Calculated properties

formula; symmetry; system; functional; remark; result; lab value
cubic Mo1 V2 W1; #216; -; r²SCAN; -; formation energy from the elements -0.09 eV atom⁻¹; -
rhombohedral Fe3 Ir4 Si1; #166; -; r²SCAN; -; "mass density 15.06 g/cm³; cohesion energy 6.08 eV atom⁻¹; DOS(EF) 0.67 per eV per atom"; -
rhombohedral N2 Ti1 Zn1; #166; -; r²SCAN; -; magnetization M 0.00 μB per atom; -
MAB phase Mn2AlB2; Cmmm; (061) surface; r²SCAN; -; workfunction 4.39 eV; -
monoclinic Ba2 Sb2 Te5; #4; -; HSEsol; the crystal is unstable; exothermicity of the O₂ uptake reaction 5.06 eV per molecule; -
monoclinic O5 Ru2 V1; #9; -; r²SCAN+U; -; "mass density 6.53 g/cm³; DOS(EF) 0.363 per eV per atom"; -
cubic As8 Ga6 Ge1 Mg1; #216; (331)-oriented surface; r²SCAN; -; surface energy per unit area 0.80 J m⁻²; -
orthorhombic Ca2 O5 Sc2; #62; -; r²SCAN; -; mean atomic volume 13.6 Å³ per atom; -
orthorhombic Ba5 O13 Re2 Ti2; #63; -; HSE; -; calculated bandgap 0.80 eV; -
calcium ferrite-type MgAl2O4; Pnma; -; r²SCAN; -; "mass density 3.95 g/cm³; decomposition energy ΔEd (compound minus competing phases) 90 meV/atom; cohesion energy 6.06 eV atom⁻¹"; "MgAl2O4 (Fd-3m): cohesive energy = 6.101 eV per atom; MgAl2O4 (spinel, Fd-3m): density = 3.578 g/cm³ (71.7 wt% Al2O3)"
rhombohedral Hf6 Mg3 N14 Na3 Ta2; #146; -; GGA-PBEsol; -; incompressibility 199 GPa; -
monoclinic Ni1 Se4; #4; -; r²SCAN+rVV10; -; "mass density 5.42 g/cm³; cohesion energy 3.32 eV atom⁻¹; DOS(EF) 0.067 per eV per atom"; -
monoclinic Be2 C5 Mg3 N10; #12; (111)-oriented surface; r²SCAN; perhaps lowered by a distortion; surface energy per unit area 0.43 J m⁻²; -
orthorhombic Fe3 K2 O4; #72; -; r²SCAN+U; -; "shear modulus G 18 GPa; Young's modulus (Y) 48 GPa"; -
CsCuFe2Se4; P2; -; r²SCAN; -; "mass density 4.35 g/cm³; cohesion energy 3.67 eV atom⁻¹"; -
orthorhombic Ge1 O5 Ti2; #29; -; r²SCAN+U; -; mean atomic volume 12.3 Å³ per atom; -